Computed values

formula, system, method, remark, result
amorphous Ga-Zn oxide (Ga:Zn = 5:1), "Ga atom (neighbours O at 1.90, 1.93, 2.00 and 2.08 Å; H at 1.63 Å; nearest metal Ga at 2.85 Å; 1.63 Å from the defect) at interstitial H (charge -1; as H on metal; nearest metals Ga at 1.6 Å, Ga at 1.6 Å, Ga at 2.9 Å, Ga at 3.0 Å and Ga at 3.3 Å)", HSE06 on r²SCAN geometries, such values missed their lab check; a learned potential made the glass; usually not the lowest form at this charge, NQCC C_Q for Ga-71 -22.1 MHz; η_Q 0.64
a-InGaO (In:Ga = 1:5), "Ga atom (bonded to 4 O at 1.81 to 1.94 Å), quenched structure 5, no defects", HSE06 on r²SCAN geometries, such values missed their lab check; a learned potential made the glass, NQCC C_Q for Ga-71 25.3 MHz
Ga2O3 (amorphous), "Ga atom (with a share of the trapped electrons; neighbours O at 1.90, 1.90 and 1.94 Å; H at 2.13 Å; nearest metal Ga at 2.41 Å; 1.68 Å from the defect) at an O vacancy holding one H (charge -1; as H on metal; the missing O was bonded to 3 Ga; nearest metals Ga at 1.7 Å, Ga at 1.7 Å, Ga at 2.0 Å, Ga at 3.3 Å and Ga at 3.3 Å)", r2SCAN, such values missed their lab check; a learned potential made the glass; metals trap two of the electrons, NQCC C_Q for Ga-71 -22.4 MHz; η_Q 0.56
a-InGaO (In:Ga = 1:2), "Ga atom (bonded to 4 O; to 5 O without the defect; 2.32 Å from the defect) at an O vacancy (charge 0; the missing O was bonded to 3 Ga; nearest metals Ga at 1.4 Å, Ga at 1.6 Å, Ga at 2.3 Å, In at 3.2 Å and In at 3.7 Å)", HSE06 on r²SCAN geometries, such values missed their lab check; a learned potential made the glass; includes a lasting rearrangement of the glass, NQCC C_Q for Ga-71 -19.2 MHz